Crystal & Symmetry & Case & Functional & Remark & Result \\
\hline
zinc blende SiGe & F$\bar{4}$3m, #216 & Au in an interstitial position (Au$_{i}$), ordered phase of the alloy, lowest-energy point on the hopping path & DFT (PBEsol) & a rival form or path lies close; not checked against measurements & lowest principal value of the elastic dipole tensor for q = +1, E$_F$ = E$_{VBM}$ (positive = expansive) 8.1 eV; intermediate principal double-force moment of the defect (elastic dipole, positive = expansive), charge +1, Fermi level at the top of the valence band 11.1 eV; largest elastic dipole eigenvalue at charge +1, Fermi energy at the valence-band maximum (positive if the lattice expands) 11.1 eV \\
gas-phase abstraction pathway from RhCl3 + SiH3 to RhCl2 + SiH3Cl & - & - & PBE0-D3(BJ)//ωB97X-D3(BJ) & the same calculation in ωB97M-V missed its lab check on transition metals' reaction enthalpies; a ground state's spin is unsure & Δ$_r$H(298 K) -253.4 kJ/mol \\